DFT results

DFT (r2SCAN) gives orthorhombic cadmium titanate (space group Pmc2_1) a high-frequency dielectric constant of 6.20, a n of 2.49, a Δn of 0.040, a R (below E_g) of 0.182, an electronic part of the polarisability (α_el) of 8.34 Å³ per formula unit and a highest polar longitudinal optical phonon frequency of 762 cm-1. DFT (r2SCAN) gives orthorhombic CaTi2O5 (space group Cmcm) a high-frequency dielectric constant of 3.43, an ionic contribution to the dielectric constant of 5.34, a n of 1.85, a Δn of 0.064, a R (below E_g) of 0.089 and an electronic part of the polarisability (α_el) of 12.7 Å³ per formula unit.